Computed values

YScO3 (space group Ibca, orthorhombic), neutral Sc vacancy, 8c site (0.46, 0, 0.25), under Sc-rich conditions | r2SCAN meta-GGA | formation enthalpy: 13.3 eV
tetragonal SrHfO3 (space group I4/mcm, tetragonal), Ce substitutional on Sr, under the most favorable growth conditions for the defect | r2SCAN with HSE06 band edges (remark: The perfect crystal gains by a distortion that a defect or a carrier set off in another calculation, so it is probably unstable at 0 K, and these numbers are for the undistorted form) | E_form (EF at midgap): -1.40 eV
alpha-quartz SiO2 (space group P3221), S on O's site next to Zr on Si's site | HSE06 hybrid DFT | association energy for (S_O–Zr_Si)^+1 formed from S_O^+1 + Zr_Si^0 (positive = bound): 0.81 eV | association energy for (S_O–Zr_Si)^0 formed from S_O^0 + Zr_Si^0 (positive = bound): 0.14 eV | association energy for (S_O–Zr_Si)^-1 formed from S_O^0 + Zr_Si^-1 (positive = bound): 0.59 eV
AlV3O9 (space group C2/c, monoclinic), Mg substitutional on Al | r2SCAN with HSE06 band edges | acceptor level (−1/0) above Ev: 0.85 eV | acceptor level (−1/0) below Ec: 3.05 eV
Pb2NbO2(SeO3)2Cl (100) surface (space group P21, monoclinic), O termination above Se, from the bulk band edges | r2SCAN meta-GGA | valence band maximum below the vacuum level: 7.0 eV
wolframite-type MgWO4 (space group P2/c, monoclinic), C substitutional on O, 4g site at (0.28, 0.39, 0.06) | HSE06 hybrid DFT (remark: further charges may be stable) | double acceptor level (−2/−1) above Ev: 3.31 eV | double acceptor level (−2/−1) below Ec: 1.54 eV
LaBi3Te6 (space group P21/m, monoclinic), Mg substitutional on La | HSE06 hybrid DFT | transition level (−1/+1) above Ev: 0.26 eV | transition level (−1/+1) below Ec: 0.87 eV
tetragonal rutile SnO2, O vacancy | PBE0 | double donor level (+1/+2) above Ev: 2.81 eV | donor level (0/+1) above Ev: 2.86 eV
LuNi4Au (110) surface (space group F-43m, cubic), half a layer of Ni termination above LuNi2Au | r2SCAN meta-GGA | shift of the outer Ni atoms toward the vacuum, relative to the slab midplane: -0.17 Å
Ag2CuP4O12 (001) surface (space group C2/c, monoclinic), O termination above O and P, from the bulk band edges | r2SCAN meta-GGA | valence band maximum below the vacuum level: 7.8 eV
Ba3IrO7 (101) surface (space group P4/mbm, tetragonal), BaO termination above O | r2SCAN meta-GGA | surface energy γ: 0.6 J/m^2
HgGa4As4Se (space group R3m), La on Hg's site | r2SCAN+rVV10 with HSE06 band edges | donor level (0/+1) above Ev: 0.98 eV | donor level (0/+1) below Ec: 0.00 eV
TiCoGe (space group P-62m), (11-21) surface, ending in CoGe over Ti | r2SCAN meta-GGA | electron work function: 4.5 eV
ordered Zr0.5Ti0.5O2 (space group P2/c, monoclinic), antisite Ti on the Zr sublattice | HSE06 hybrid DFT | acceptor level (−1/0) above Ev: 3.33 eV | acceptor level (−1/0) below Ec: 1.42 eV
ordered PbZr0.2Ti0.8O3 (space group Cmm2, orthorhombic), antisite Ti on the Zr sublattice, under the most favorable growth conditions for the defect | r2SCAN with HSE06 band edges (remark: further charges may be stable) | E_form (EF at midgap): 0.02 eV
Sr2V0.625Ti0.375O4 (space group I4/mmm, tetragonal), randomly substituted solid solution | r2SCAN+U | mean abs. μ_spin in V spheres: 0.77 μB